Calculated properties

- a-Si₃N₄ with 4.3 NH₂/nm² and 4.3 NH/nm², reaction [C4H10O3Si]H* + MoCl5 → [C4H10O3Si]MoCl4* + HCl at a full inhibitor layer of butyltrihydroxysilane (bound by Si(nBu)(OH)3 + NH2* → SiC4H11O3* + NH3; 3.4 per nm²), 1.16 nm² cell, gas at 10 Pa: transition-state theory on HSE06-D3(BJ)//r²SCAN+rVV10 (remark: not checked against measurements; from a constrained structure, not a true saddle; its edge-sharing tetrahedra may be unusually reactive; its electronic state is in doubt; one patch of a glass that a learned potential made; the slab has a lower form; with estimated vibrations) log10(r_net / s⁻¹) per site at 250 °C, competing reactions neglected -5.6, log10(r_net / s⁻¹) per site at 400 °C, competing reactions neglected -4.8, log10(r_net / s⁻¹) per site at 550 °C, competing reactions neglected -4.3
- a-HfO₂ slab with 6.7 surface OH per nm², reaction O-H* + HfCp(OMe)3 → O-Hf(OMe)3* + CpH (HfCp(OMe)3 = (cyclopentadienyl)trimethoxohafnium) at a full inhibitor layer of butanethiol (bound by BuSH + OH* → C4H9S* + H2O; 3.3 per nm²), 1.19 nm² cell, gas at 10 Pa: transition-state theory on rev-vdW-DF2//r²SCAN+rVV10 (remark: not checked against measurements; one patch of a glass that a learned potential made; with estimated vibrations) log10(r_net / s⁻¹) per site at 150 °C, competing reactions neglected -16.9, log10(r_net / s⁻¹) per site at 250 °C, competing reactions neglected -15.1, log10(r_net / s⁻¹) per site at 350 °C, competing reactions neglected -13.8
- bare Cu(111), reaction HfCl4 → HfCl3* + Cl* at a full inhibitor layer of butanoic acid (bound by nPrCOOH → C4H7O2* + ½ H2; 6.1 per nm²), less one molecule per cell,, 1.48 nm² cell, gas at 10 Pa: transition-state theory on r²SCAN+rVV10 (remark: not checked against measurements; from a constrained structure, not a true saddle; the inhibitors move aside, over an unknown barrier; the top may be a constrained point on the way into the layer; with estimated vibrations) log10(r_net / s⁻¹) per site at 150 °C, competing reactions neglected -4.1, log10(r_net / s⁻¹) per site at 250 °C, competing reactions neglected -3.4, log10(r_net / s⁻¹) per site at 350 °C, competing reactions neglected -2.9
- wz-CoO(0001) with 5.7 bridging OH nm⁻², as a model of the native oxide on cobalt, reaction MoO2Cl2 → MoO2Cl* + Cl* at a full inhibitor layer of butylphosphonic acid (bound by BuPO3H2 → PC4H10O3* + H*; 2.8 per nm²), less one molecule per cell,, 1.40 nm² cell, gas at 10 Pa: transition-state theory on r²SCAN+rVV10 (remark: not checked against measurements; the inhibitors move aside, over an unknown barrier; the product can fall back, so it assumes a further step that takes 1 s; with estimated vibrations) log10(r_net / s⁻¹) per site at 250 °C, competing reactions neglected 1.8, log10(r_net / s⁻¹) per site at 400 °C, competing reactions neglected 1.6, log10(r_net / s⁻¹) per site at 550 °C, competing reactions neglected 0.7
- clean NiSi(010) facet (space group No. 62 in the Pnma setting, shortest lattice vector b), reaction HfCp(NMe2)3 → Hf(C5H5)(NMe2)2* + NMe2* (with further changes of bonds; HfCp(NMe2)3 = (cyclopentadienyl)tris(dimethylamido)hafnium), 1.13 nm² cell, gas at 10 Pa: transition-state theory on r²SCAN+rVV10 (remark: this method missed its lab check on sticking probabilities; crowded by its periodic images; other bonds change too; the product can fall back, so it assumes a further step that takes 1 s; the slab has a lower form) log10(r_net / s⁻¹) per site at 150 °C, competing reactions neglected -2.2, log10(r_net / s⁻¹) per site at 250 °C, competing reactions neglected -2.2, log10(r_net / s⁻¹) per site at 350 °C, competing reactions neglected -2.7, log10(r_net / s⁻¹) per site at 450 °C, competing reactions neglected -4.9
- bare Ru(0001), reaction [C5H7O2]* + HfCp2Me2 → Me* + [C5H7O2]Hf(C5H5)2Me* (HfCp2Me2 = bis(cyclopentadienyl)dimethylhafnium) at a full inhibitor layer of acetylacetone (enol) (bound by Hacac → C5H7O2* + ½ H2; 2.5 per nm²), 1.57 nm² cell, gas at 10 Pa: transition-state theory on r²SCAN+rVV10 (remark: not checked against measurements; other bonds change too; with estimated vibrations) log10(r_net / s⁻¹) per site at 150 °C, competing reactions neglected -1.8, log10(r_net / s⁻¹) per site at 250 °C, competing reactions neglected -2.1, log10(r_net / s⁻¹) per site at 350 °C, competing reactions neglected -2.4
- bare W(110), reaction MoF6 → MoF5* + F* at a full inhibitor layer of butanal (bound by butanal → C4H7O* + ½ H2; 4.0 per nm²), less one molecule per cell,, 1.48 nm² cell, gas at 10 Pa: transition-state theory on r²SCAN+rVV10 (remark: not checked against measurements; the product can fall back, so it assumes a further step that takes 1 s; with estimated vibrations) log10(r_net / s⁻¹) per site at 250 °C, competing reactions neglected 0.9, log10(r_net / s⁻¹) per site at 400 °C, competing reactions neglected 0.7, log10(r_net / s⁻¹) per site at 550 °C, competing reactions neglected 0.6
- amorphous Al2O3 with 7.2 OH per nm², carrying the product of O-H* + MoCp2H2 → O-MoH2(C5H5)* + CpH, reaction MoH2(C5H5)* + H2 → MoH3(C5H5)* + H* (with that H on an atom that held the fragment), 1.11 nm² cell, gas at 10 Pa: transition-state theory on rev-vdW-DF2//r²SCAN+rVV10 (remark: not checked against measurements; one patch of a glass that a learned potential made; the product can fall back, so it assumes a further step that takes 1 s; the slab has a lower form) log10(r_net / s⁻¹) per site at 150 °C, competing reactions neglected -19.1, log10(r_net / s⁻¹) per site at 250 °C, competing reactions neglected -17.5, log10(r_net / s⁻¹) per site at 350 °C, competing reactions neglected -16.4, log10(r_net / s⁻¹) per site at 450 °C, competing reactions neglected -15.6
- bare TiN(100), reaction [C4H9S]* + MoO2Br2 → Br* + [C4H9S]MoO2Br at a full inhibitor layer of butanethiol (bound by BuSH → C4H9S* + ½ H2; 5.6 per nm²), 1.78 nm² cell, gas at 10 Pa: transition-state theory on optB88-vdW//r²SCAN+rVV10 (remark: not checked against measurements; from a constrained structure, not a true saddle; other bonds change too; the reference layer relaxed to a lower form; the top may be a constrained point on the way into the layer; with estimated vibrations) log10(r_net / s⁻¹) per site at 250 °C, competing reactions neglected -16.6, log10(r_net / s⁻¹) per site at 400 °C, competing reactions neglected -13.3, log10(r_net / s⁻¹) per site at 550 °C, competing reactions neglected -11.2
- a-SiO₂ slab with 4.1 surface OH per nm², reaction O-[C10H23Si]* + Hf(NMe2)4 → O-Hf(NMe2)3* + [C10H23Si]NMe2 (Hf(NMe2)4 = tetrakis(dimethylamido)hafnium) at a full inhibitor layer of (dimethylamino)dimethyl(octyl)silane (bound by SiMe2(nOct)(NMe2) + H* → SiC10H23* + C2H7N; 2.8 per nm²), 1.45 nm² cell, gas at 10 Pa: transition-state theory on optB88-vdW//r²SCAN+rVV10 (remark: not checked against measurements; one patch of a glass that a learned potential made; the slab has a lower form; with estimated vibrations) log10(r_net / s⁻¹) per site at 150 °C, competing reactions neglected -27.1, log10(r_net / s⁻¹) per site at 250 °C, competing reactions neglected -22.9, log10(r_net / s⁻¹) per site at 350 °C, competing reactions neglected -20.0
- amorphous MoO3 with 4.1 OH per nm² (a model of molybdenum's native oxide), reaction Ru(tmm)(CO)3 → Ru(tmm)(CO)2* + CO (Ru(tmm)(CO)3 = tricarbonyl(trimethylenemethane)ruthenium) at a full inhibitor layer of butylphosphonic acid (bound by BuPO3H2 + OH* → PC4H10O3* + H2O; 3.4 per nm²), less one molecule per cell,, 1.46 nm² cell, gas at 10 Pa: transition-state theory on rev-vdW-DF2//r²SCAN+rVV10 (remark: not checked against measurements; a structure isn't fully relaxed; from a constrained structure, not a true saddle; one patch of a glass that a learned potential made; the reference layer relaxed to a lower form; with estimated vibrations) log10(r_net / s⁻¹) per site at 150 °C, competing reactions neglected -22.4, log10(r_net / s⁻¹) per site at 250 °C, competing reactions neglected -18.0, log10(r_net / s⁻¹) per site at 350 °C, competing reactions neglected -15.1
- (110) face of molybdenum with a half monolayer of atomic oxygen adsorbed in threefold hollow positions (2×1 periodicity), reaction [C6H6N]* + HfCl4 → Cl* + [C6H6N]HfCl3* at a full inhibitor layer of aniline (bound by aniline → C6H6N* + ½ H2; 3.9 per nm²), less one molecule per cell,, 1.82 nm² cell, gas at 10 Pa: transition-state theory on rev-vdW-DF2//r²SCAN+rVV10 (remark: not checked against measurements; from a constrained structure, not a true saddle; the product can fall back, so it assumes a further step that takes 1 s; the top may be a constrained point on the way into the layer; with estimated vibrations) log10(r_net / s⁻¹) per site at 150 °C, competing reactions neglected -11.2, log10(r_net / s⁻¹) per site at 250 °C, competing reactions neglected -11.6, log10(r_net / s⁻¹) per site at 350 °C, competing reactions neglected -11.9
- clean (111) surface of platinum, reaction MoCl5 → MoCl4* + Cl* at a full inhibitor layer of butylphosphonic acid (bound by BuPO3H2 → PC4H10O3* + ½ H2; 4.8 per nm²), 1.67 nm² cell, gas at 10 Pa: transition-state theory on optB88-vdW//r²SCAN+rVV10 (remark: not checked against measurements; from a constrained structure, not a true saddle; the final products' energy is unknown; the inhibitors move aside, over an unknown barrier; the top may be a constrained point on the way into the layer; with estimated vibrations) log10(r_net / s⁻¹) per site at 250 °C, competing reactions neglected -16.7, log10(r_net / s⁻¹) per site at 400 °C, competing reactions neglected -13.2, log10(r_net / s⁻¹) per site at 550 °C, competing reactions neglected -10.9
- bare cubic-phase TaN(100) with a distortion, reaction MoCl5 → MoCl4* + Cl* at a full inhibitor layer of bis(dimethylamino)dimethylsilane (bound by SiMe2(NMe2)2 → SiC4H12N* + C2H6N*; 1.3 per nm²), 1.54 nm² cell, gas at 10 Pa: transition-state theory on r²SCAN+rVV10 (remark: not checked against measurements; its electronic state is in doubt; the ideal slab's distortion is peculiar to this cell; the product can fall back, so it assumes a further step that takes 1 s; with estimated vibrations) log10(r_net / s⁻¹) per site at 250 °C, competing reactions neglected -4.9, log10(r_net / s⁻¹) per site at 400 °C, competing reactions neglected -3.8, log10(r_net / s⁻¹) per site at 550 °C, competing reactions neglected -3.1
- Si(100)-(2×1), with one H on each dimer atom, reaction Si-H* + Hf(MeCp)2Me(OMe) → Si-OMe* + HfH(MeCp)2Me (Hf(MeCp)2Me(OMe) = methoxo(methyl)bis(methylcyclopentadienyl)hafnium), 1.18 nm² cell, gas at 10 Pa: transition-state theory on optB88-vdW//r²SCAN+rVV10 (remark: r2SCAN+rVV10 missed its lab check on sticking probabilities; a higher saddle may lie on the way; an unconfirmed saddle; from a constrained structure, not a true saddle) log10(r_net / s⁻¹) per site at 150 °C, competing reactions neglected -11.8, log10(r_net / s⁻¹) per site at 250 °C, competing reactions neglected -10.2, log10(r_net / s⁻¹) per site at 350 °C, competing reactions neglected -9.1, log10(r_net / s⁻¹) per site at 450 °C, competing reactions neglected -8.3
- amorphous WO₃ with an OH density of 4.1 nm⁻², as a model of native W oxide, reaction O-H* + Mo(NMe2)4 → O-Mo(NMe2)3* + HNMe2 (Mo(NMe2)4 = tetrakis(dimethylamido)molybdenum), 1.46 nm² cell, gas at 10 Pa: transition-state theory on rev-vdW-DF2//r²SCAN+rVV10 (remark: this method missed its lab check on sticking probabilities; a lower path may exist; one patch of a glass that a learned potential made) log10(r_net / s⁻¹) per site at 150 °C, competing reactions neglected 4.2, log10(r_net / s⁻¹) per site at 250 °C, competing reactions neglected 4.1, log10(r_net / s⁻¹) per site at 350 °C, competing reactions neglected 4.1, log10(r_net / s⁻¹) per site at 450 °C, competing reactions neglected 4.1
- bare Rh(111), reaction Hf(NMe2)4 → C8H23HfN4* + H* (by C-H scission; Hf(NMe2)4 = tetrakis(dimethylamido)hafnium) at a full inhibitor layer of aniline (bound by aniline → C6H6N* + ½ H2; 3.0 per nm²), less one molecule per cell,, 0.99 nm² cell, gas at 10 Pa: transition-state theory on optB88-vdW//r²SCAN+rVV10 (remark: not checked against measurements; assumes that the H is carried off; its electronic state is in doubt; r2SCAN+rVV10's magnetism here may be an artefact; with estimated vibrations) log10(r_net / s⁻¹) per site at 150 °C, competing reactions neglected 4.1, log10(r_net / s⁻¹) per site at 250 °C, competing reactions neglected 3.9, log10(r_net / s⁻¹) per site at 350 °C, competing reactions neglected 2.7
- AlN(0001), with NH2 on three in four of the top Al atoms and NH3 on the rest, carrying the product of N-H* + MoO2(acac)2 → N-MoO(OH)(acac)2*, reaction MoO(OH)(acac)2* + H2 → (MoO(OH)(acac)2·H2)* (with its H-H bond parted), 1.00 nm² cell, gas at 10 Pa: transition-state theory on HSE06-D3(BJ)//r²SCAN+rVV10 (remark: not checked against measurements; its electronic state is in doubt; the path was followed in a higher electronic state; the polar slab has an unscreened field; the precursor's own reaction is doubtful; the product can fall back, so it assumes a further step that takes 1 s; the reference surface relaxed to a lower form; with estimated vibrations) log10(r_net / s⁻¹) per site at 150 °C, competing reactions neglected -14.5, log10(r_net / s⁻¹) per site at 250 °C, competing reactions neglected -11.0, log10(r_net / s⁻¹) per site at 350 °C, competing reactions neglected -9.8, log10(r_net / s⁻¹) per site at 450 °C, competing reactions neglected -9.8
- clean NiAl(110), reaction [C4H9S]* + MoCl5 → Cl* + [C4H9S]MoCl4 at a full inhibitor layer of butanethiol (bound by BuSH → C4H9S* + ½ H2; 6.5 per nm²), 0.92 nm² cell, gas at 10 Pa: transition-state theory on rev-vdW-DF2//r²SCAN+rVV10 (remark: not checked against measurements; an inhibitor lifts off the surface, over an unknown barrier; from a constrained structure, not a true saddle; includes a rearrangement of the surface; the adsorbed precursor is ionized, so this holds only at about one per cell; the separated products may be too high; the top is only an upper limit; the top may be a constrained point on the way into the layer; with estimated vibrations) log10(r_net / s⁻¹) per site at 250 °C, competing reactions neglected -14.1, log10(r_net / s⁻¹) per site at 400 °C, competing reactions neglected -11.1, log10(r_net / s⁻¹) per site at 550 °C, competing reactions neglected -9.1
- hydroxylated (0001) face of hexagonal La₂O₃ at an areal OH density of 10.0 nm⁻², reaction O-H* + Hf(NMe2)4 → O-Hf(NMe2)3* + HNMe2 (Hf(NMe2)4 = tetrakis(dimethylamido)hafnium), 1.20 nm² cell, gas at 10 Pa: transition-state theory on r²SCAN+rVV10 (remark: this method missed its lab check on sticking probabilities; a lower path may exist; includes a rearrangement of the surface; other bonds change too; the slab has a lower form; the surface has many forms, and lower ones may exist) log10(r_net / s⁻¹) per site at 150 °C, competing reactions neglected 4.1, log10(r_net / s⁻¹) per site at 250 °C, competing reactions neglected 4.1, log10(r_net / s⁻¹) per site at 350 °C, competing reactions neglected 4.0, log10(r_net / s⁻¹) per site at 450 °C, competing reactions neglected 3.8